First-principles data

Crystal, Space group, Case, Theory, Remark, Substitution energy [eV]
Fe6AlGe, P4/mmm, "As_Ge defect, sublattice concentration 1/4", r²SCAN, -, 0.13
skippenite (Bi2Se2Te), R-3m, "Na substituting for Bi, 1 in 14", r2SCAN+rVV10, -, 0.09
cubic niobium(IV) carbide, -, "Mn_Nb defect, sublattice concentration 1/16", r²SCAN, doubtful, 2.36
Mg2Y3Al, P-3m1, "Au_Mg defect, sublattice concentration 1/12", GGA-PBEsol, -, -1.39